First-principles data

| Formula | Space group | Method | Volume [Å³/atom] |
|---|---|---|---|
| WRuIrCo | Pmmm | DFT-LDA | 13 |
| CPb₂O₆ | No. 5 | revPBE | 13 |